Crystal & Symmetry & Case & Theory & Remark & Result \\
\hline
La3Au3Bi4 & I-43d & electrons & HSE06+SOC & - & Seebeck coefficient at 300 K (doping 1e+18 per cm³) -469 μV/K; Seebeck coefficient at 300 K (doping 1e+19 per cm³) -276 μV/K; Seebeck coefficient at 300 K (doping 1e+20 per cm³) -116 μV/K; Seebeck coefficient at 300 K (doping 1e+21 per cm³) -40 μV/K \\
plattnerite (PbO₂) & - & p-type carriers & r2SCAN+SOC & The undoped crystal's own electrons and holes change the coefficient by 10 μV/K or more up to 10²⁰ per cm³ at 300 K, up to 10²¹ at 600 K and up to 10²¹ at 900 K, and the second set's often at heavier doping and lower temperature too. Those values, of which some even have their sign reversed, hang on the overlap, and on giving electrons and holes the same relaxation time. r2SCAN can close a real gap & highest power factor over relaxation time (300 K) 14 ×10¹⁰ W/(m K² s); highest power factor over relaxation time (600 K) 33 ×10¹⁰ W/(m K² s); highest power factor over relaxation time (900 K) 27 ×10¹⁰ W/(m K² s) \\
IrAsS & Pca2₁, no. 29 & - & r²SCAN & - & mean phonon frequency (Ir) 162 cm-1; mean phonon frequency (As) 241 cm-1; mean phonon frequency (S) 345 cm-1 \\
BaZnTeO₅ & C2/c, no. 15 & - & r²SCAN & has imaginary modes; without LO-TO splitting & top optical phonon 778 cm⁻¹ \\
Y₆SeO₁₂ & R3̄, no. 148 & - & r²SCAN & - & rms displacement along one axis at 298 K (Y) 0.064 Å; rms displacement along one axis at 298 K (Se) 0.054 Å; rms displacement along one axis at 298 K (O) 0.075 Å \\
CaSn₄Te₅ & Immm, no. 71 & - & r2SCAN+rVV10 & - & rms displacement at 298 K (Te, a) 0.101 Å; rms displacement at 298 K (Te, b) 0.109 Å; rms displacement at 298 K (Te, c) 0.103 Å \\
YbBi₂O₄Br & P4/mmm, no. 123 & T = 300 K & r²SCAN & - & lattice thermal conductivity 7.1 W/(m K); isotopically pure lattice thermal conductivity 7.1 W/(m K); lattice thermal conductivity in 100 nm grains 5.0 W/(m K); lattice thermal diffusivity 3.4 mm²/s; isochoric heat capacity 2.07 MJ/(m³ K); heat capacity weighted anharmonic linewidth percent of frequency 2.5 \\
ordered CuIn₀.₅Al₀.₅Se₂ & I4̄2m, no. 121 & electrons in the conduction band & r2SCAN+SOC & The undoped crystal's own electrons and holes change the coefficient by 10 μV/K or more up to 10¹⁸ per cm³ at 600 K and up to 10¹⁹ at 900 K, and the second set's often at heavier doping and lower temperature too. Those values hang on the gap, and on giving electrons and holes the same relaxation time. r2SCAN usually makes a gap too narrow. HSE06 gives these bands a gap of 1.14 eV & Seebeck coefficient at 300 K (doping 1e+18 per cm³) -204 μV/K; Seebeck coefficient at 300 K (doping 1e+19 per cm³) -72 μV/K; Seebeck coefficient at 300 K (doping 1e+20 per cm³) -29 μV/K \\